Calculated properties

cubic Y2O3 [Ia-3], Hf on Y's site next to N on O's site, charge -1, spin 1/2, on the Y site with 6 O at a mean 2.28 Å, about C1 symmetry, nucleus: Y with 6 O at 2.24 to 2.38 Å, 3.81 Å from the atom with the most spin by HSE06 hybrid DFT (remark: hardly checked against measurements for such a metal; the orbital term is left out, and may be large; the isotropic part lacks core polarization) => isotropic ⁸⁹Y hyperfine coupling a -21.3 MHz, axial ⁸⁹Y hyperfine coupling b (A∥ = a + 2b) -2.59 MHz